Simulation summary

O-doped wurtzite Al0.75Sc0.25N with O on 6.25% of anion sites and charge-compensating vacancies on 2.08% of cation sites, (0001) epitaxial film, 0% biaxial strain, alloy modeled by one Al35Sc12N45O3 SQS, polarization reversal of 48 formula units along the lowest path found without constraints; r²SCAN+rVV10; average volume per cation in the transition-state structure: 22.64 Å^3; ratio of lattice constants c/a at the transition state: 1.564; calculated bandgap energy (at the transition state): 3.61 eV
bixbyite Sc2O3, lithium at the scandium position, 8a site, CN = 6 (O), d_avg = 2.12 Å; r²SCAN with HSE06 band edges (remark: a further charge may be stable); upper limit of the stable charge-state range: 2 e; lower limit of the stable charge states: -2 e
zincblende InP, molybdenum at the indium position, energetically preferred configuration in each charge state; HSE06 hybrid DFT (remark: the spin is unsure); (+1/0) CTL above the VBM: 1.04 eV; dε(+1/0)/dP, referenced to the VBM: -17 meV/GPa; pressure coefficient of the (+1/0) transition level relative to the conduction band, as depth below the CBM: 105 meV/GPa
Ru (P6_3/mmc), substitutional-interstitial Ta-O pair (Ta on the Ru site), pair at 1.91 Å in a cell of 96 lattice sites, no bridging host atoms, 3 Ru in the first shell of O; r2SCAN meta-GGA (remark: not checked against measurements); binding energy (positive for attraction): 0.406 eV
sapphire (Al2O3), complex of chlorine at the oxygen position and magnesium at the aluminum position, charge +1, spin 1/2, about C1 symmetry, nucleus: O with 3 Al at 1.86 to 2.02 Å, with the most spin; r²SCAN on HSE06 geometries (remark: this charge is never the stable one); ¹⁷O C_Q: -9.06 MHz; net spin within the atom's Voronoi cell: 0.586 electrons
gaseous InH2(NHtBu), name: (tert-butylamido)dihydridoindium; G0W0@ωB97X-D3(BJ)//ωB97X-D3(BJ) (remark: not checked against measurements); binding energy of occupied level 2, counted from the highest, with levels of like energy grouped: 10.6 eV; binding energy of occupied level 3, counted from the highest, with levels of like energy grouped: 10.7 eV; binding energy of occupied level 4, counted from the highest, with levels of like energy grouped: 12.0 eV; binding energy of occupied level 5, counted from the highest, with levels of like energy grouped: 13.0 eV; binding energy of occupied level 6, counted from the highest, with levels of like energy grouped: 13.1 eV; binding energy of occupied level 7, counted from the highest, with levels of like energy grouped: 13.7 eV
a Ge dangling bond (backed by three Ge) near the interface of Al2O3 on Ge(001), 0.6 Å into the Ge from interface 2, the lower (001) face of Ge against Al2O3, total charge -1, reaction: Ge-H + H in a bond of the channel → bare Ge + H2; HISS (remark: one path at one site in one model; the bonds that change differ from those named; not checked against measurements); energy of the initial state relative to the neutral dangling bond alone, H2 in the gas and an electron at the conduction edge of Ge: 0.32 eV; energy of the transition state relative to the neutral dangling bond alone, H2 in the gas and an electron at the conduction edge of Ge: 1.16 eV
argutite (GeO2), complex of arsenic at the germanium position and silicon at the germanium position, charge -1, C2v symmetry, atom: the defect's Si, with 6 O as neighbours; r2SCAN meta-GGA; Einstein wavenumber ν̃_E in the stiffest direction with the remaining atoms held fixed: 595 cm-1; Einstein wavenumber along the intermediate principal axis (all other atoms fixed): 524 cm-1; single-atom vibrational frequency in the softest direction with all other atoms frozen: 364 cm-1
Ge (Fd-3m), Ni dopant on the Ge lattice site at the Shockley partial with 90° between its line and Burgers vector, Burgers vector 1/6⟨112⟩, line along ⟨110⟩, glide plane (111), core structure: glide set, with the single-period reconstruction, one defect per 16.1 Å of line; r2SCAN meta-GGA (remark: this method missed its lab check in Si; the clean core has a lower form, which was corrected for); binding energy to the dislocation (positive = attractive) at a Fermi level 0.02 eV above the VBM: 1.09 eV; binding energy to the dislocation (positive = attractive) at a Fermi level 0.25 eV above the VBM: 1.06 eV
Cl diffusion along the coincidence interface of Ru(0001) with Si-terminated 3C-SiC(111), coincidence-site match of 4:3 surface cells, θ = 30°, SiC strain 1.4%, 1.4%; RPBE (remark: the same calculation in r2SCAN missed its lab check; an idealized interface); energy of the segregated solute minus that at its most stable site in bulk Ru: -1.83 eV
β-Si3N4(0001) with NH2 and NH coverages of 6.0 and 6.0 nm⁻², band of the symmetric C-H stretch of CH3 bonded to C (one mode per cell) at the reacting site after the step N-H* + Ru(EtCp)(dmpd) → N-Ru(EtCp)* + Hdmpd (dmpd = 2,4-dimethylpentadienyl), cell area 1.5 nm²; r²SCAN+rVV10 (remark: such values missed their lab check in r2SCAN+rVV10; the product may have lower forms); ω_harm: 3012 cm-1; anharmonic frequency (Morse estimate): 2885 cm-1; harmonic wavenumber after deuteration (H → D): 2164 cm-1
amorphous In-Ga oxide (In:Ga = 1:2), Ga atom (bonded to 4 O at 1.80 to 1.90 Å) (the 4th highest in coupling of 5 such), defect-free, quenched sample 6; LAK on r²SCAN geometries (remark: such values missed their lab check; a learned potential made the glass); ⁷¹Ga C_Q: -15.8 MHz
amorphous In-Ga-Zn oxide (In:Ga:Zn = 1:4:1), O atom (neighbours Ga at 1.90 Å (which has 4 O), Zn at 1.99 Å (5 O), Ga at 2.00 Å (3 O); 2.53 Å from the defect) at an O vacancy (charge 0; the missing O was bonded to 3 Ga; nearest metals Ga at 2.2 Å, Ga at 2.3 Å, Ga at 2.3 Å, Zn at 2.8 Å and Ga at 3.1 Å); r2SCAN meta-GGA (remark: not checked against measurements; a learned potential made the glass; includes a lasting rearrangement of the glass; with the core hole its sign may differ); ΔE_B(O 1s, initial state) with respect to the pristine-film O average: -0.21 eV; O 1s binding energy shift in the initial-state approximation, relative to the same atom without the defect: -0.40 eV
the gas-phase protolysis AlH2F + H2 → AlH3 + HF; ωB97X-D3(BJ); Al-H bond length in the first product (bond formed by the reaction): 1.59 Å; Mayer bond order of the new Al-H bond in the first product: 0.95; Hirshfeld partial charge on the Al atom of the first product: 0.49 e; r(H–F) for the bond formed in the second product: 0.93 Å; BO_Mayer(H–F) of the new bond in product 2: 0.97
alpha-quartz SiO2 (P3221), Zr on Si's site next to interstitial Na, charge 0, spin 1/2, about C1 symmetry, nucleus: O with 1 Si at 1.58 Å, 1 Zr at 2.06 Å and 1 Na at 2.14 Å, 2.06 Å from the atom with the most spin; r²SCAN on HSE06 geometries (remark: this charge is never the stable one; in a test radical the isotropic part was over 25% off the all-electron value); isotropic part of the ¹⁷O hyperfine tensor: -18.4 MHz; ¹⁷O anisotropic hfi parameter (A∥ − a)/2: -3.08 MHz
the aqueous cleavage of the Si-O bond of Si(CF3)(OH)2-OSiH3 (a cluster model of a low-k film or a silane's monolayer) by H3PO4, 3 further explicit waters, etchant at 1 mol/L, associative path; LC-ωPBE-D3(BJ)/SMD//B3LYP-D4 (remark: this method missed its lab check; in ωB97M-V/SMD it lies below a neighboring minimum, so is no barrier from that side); ΔG‡(TS2, H transfer) measured from the separated reactants at 25 °C: 35.3 kJ mol⁻¹
gas-phase protolysis Ni(CH2CHCH2)Cp + PH3 → Ni(CH2CHCH2)(PH2) + CpH; ωB97M-V//ωB97X-D3(BJ) (remark: this method missed its lab check on transition metals' reaction enthalpies); enthalpy of reaction at 298 K: 137.3 kJ mol⁻¹; reaction Gibbs energy Δ_rG at 100 °C and 1 bar: 122.0 kJ mol⁻¹; reaction Gibbs energy Δ_rG at 200 °C and 1 bar: 117.7 kJ mol⁻¹; reaction Gibbs energy Δ_rG at 300 °C and 1 bar: 113.4 kJ mol⁻¹; reaction Gibbs energy Δ_rG at 400 °C and 1 bar: 109.0 kJ mol⁻¹
amorphous InGaZnO4 with a surface OH density of 6.9 nm⁻², band of the Si-O stretch of O bonded to Ga and Si (one mode per cell) at the reacting site before the step O-SiH2(NEt2)* + H2O → O-SiH2(OH)* + HNEt2 (earlier: SiH2(NEt2)2 binds at O-H and loses NEt2 as HNEt2), cell area 1.2 nm²; rev-vdW-DF2 (remark: one small patch, and a learned potential made the glass); mean bond distance of the stretching bonds: 1.639 Å
the gas-phase dissociative ionization e⁻ + WO2(NMe2)2 → WO2(NMe2) + NMe2⁺ (rearranged) + 2 e⁻; ωB97M-V//ωB97X-D3(BJ) (remark: not checked against measurements); thermodynamic energy threshold E_thr at 0 K: 9.54 eV
clean GaSb(110) surface, reaction Zn(CH3)2(g) → ZnCH3* + CH3* (dissociative adsorption; ZnCH3 goes to the Sb atom and CH3 to the Ga atom) at two bonded surface atoms (bare Ga and bare Sb), 1.58 nm² surface cell; transition-state theory on RPBE//r²SCAN+rVV10 (remark: r2SCAN+rVV10 missed its lab check on barriers); log rate (base 10, s⁻¹ per free site) with the gas at 1 Torr as the initial state, at 400 °C: -2.4; log rate (base 10, s⁻¹ per free site) with the gas at 1 Torr as the initial state, at 550 °C: -1.6; log rate (base 10, s⁻¹ per free site) with the gas at 1 Torr as the initial state, at 700 °C: -1.0
bare diamond(100), with symmetric dimers (2×1), Cl atom (bonded to Hf; Cl-Hf 2.31 Å; one of 2 alike) of intact adsorbed HfCl4, coverage 0.99 per nm²; r²SCAN+rVV10 (remark: a lower magnetic state wasn't used); height above the topmost non-hydrogen atom of the adsorbate-free surface: 2.6 Å
product adduct in the gas-phase ligand-exchange reaction of ReF6 with AlH3 to give ReHF5 and AlH2F, S = 1/2; PBE0-D3(BJ)//ωB97X-D3(BJ) (remark: not checked against measurements; strong spin-orbit coupling is left out); ΔH(298 K) relative to separated reactants: -205.6 kJ mol⁻¹
B1 MgO, complex of nitrogen at the oxygen position and nitrogen at the oxygen position, charge -1, spin 1/2, about D2h symmetry, nucleus: Mg with 1 N at 2.09 Å and 5 O at 2.12 to 2.14 Å, 2.09 Å from the atom with the most spin, mean of 4 alike; HSE06 hybrid DFT (remark: the isotropic part lacks core polarization); ²⁵Mg Fermi contact term a_iso: 2.17 MHz; anisotropic ²⁵Mg hyperfine coupling constant b (A∥ = a + 2b): -0.11 MHz
fluorinated anatase TiO2(101), with 5.2 terminal F and 5.2 bridging F per nm², I atom (in H2ISi; bonded to Si) of reacted SiH2I2 (split into FH2ISi (with F from the slab, with no bond to the surface) and I (on Ti)), 0.86 nm⁻² coverage; HSE06 ΔSCF on r²SCAN+rVV10 geometries (remark: its lab check passed, but had no case like this; other products may be lower); I 3d5/2 binding energy (referenced to the vacuum level of the adsorbate-free surface, calibrated to one measured line): 626.17 eV